First-principles data

r2SCAN+rVV10 gives Ga2SSe2 (Cc) a density of 4.60 g/cm³, an energy above competing phases of 3 meV/atom and a cohesive energy of 3.63 eV/atom.

LDA predicts that PdY (Cmcm) has a density of 7.76 g/cm³ and a states at Fermi level of 0.63 per eV per atom.

r2SCAN+rVV10 predicts that CsHf3Sb2 (P4/mmm) has a density of 9.15 g/cm³, a cohesive energy of 4.95 eV/atom and a states at Fermi level of 0.51 per eV per atom.

r2SCAN gives B4LuNi (Cmmm) a density of 8.34 g/cm³, an energy above competing phases of 5 meV/atom, a cohesive energy of 6.22 eV/atom and a states at Fermi level of 0.32 per eV per atom.